{"formula": "bare bixbyite Y2O3(111)", "case": "surface Y atom (bonded to 5 O, and to Cl of the adsorbate; 1.1 Å below the adsorbate-free surface's top heavy atom; Y-O 2.17 to 2.31 Å, Y-adsorbate Cl 2.74 Å; one of 4 alike) beside reacted HfCl4 (split into Cl3Hf (on O and Y) and Cl (on Y)), coverage 0.52 per nm²", "xc": "HSE06 ΔSCF on r²SCAN+rVV10 geometries", "remark": "its lab check passed, but had no case like this; other products may be lower; less sure for a transition metal in a compound", "yttrium 3d5/2 core-electron binding energy shift (ΔCEBE) from the same level in the substrate [eV]": 0.14}